Simulation summary

Task: estimate the GGA-PBE result for strontium tantalum oxynitride in P4/mbm, no. 127.
Answer: calculated band-gap energy 0.66 eV
In experiments on SrTaO2N (I4/mcm), the band gap is 2.1 eV.

Q: What does HSE give for Rb2AgTaS4 in Fddd?
A: The calculated band-gap energy is 3.50 eV.

Q: What does r²SCAN give for Gd2BeO4 in Pna21?
A: The calculated band-gap energy is 4.11 eV.

Q: What does GGA-PBEsol give for Cr3RhN in P-4m2?
A: The calculated band-gap energy is 0.00 eV.